HSE06 gives Nb on Al's site in AlSb (F-43m) a distance between Nb and its nearest neighbor Sb in the +1 charge state of 2.72 Å, an off-center displacement of Nb (charge state +1) of 0.13 Å, a distance between Nb and its nearest neighbor Sb in the 0 charge state of 2.73 Å, an off-center displacement of Nb (charge state 0) of 0.09 Å, a distance between Nb and its nearest neighbor Al in the -1 charge state of 2.85 Å and an off-center displacement of Nb (charge state -1) of 2.49 Å.